DFT results

crystal & case & theory & remark & trap energy ET − EV for the 0/-2 transition, with respect to the a-InGaZnO4 valence band [eV] \\
\hline
Zn on Si's site near the interface of amorphous SiO2 on amorphous InGaZnO4 (model 2) & 1.9 Å into the amorphous SiO2 from interface 2, at a site bonded to 4 O & HISS & one site in one model; includes a wider rearrangement of the stack; involves a charge at which the stack's own anions bond to each other; not converged with the cell's size; the same calculation in HSE06 missed its lab check & 2.20 \\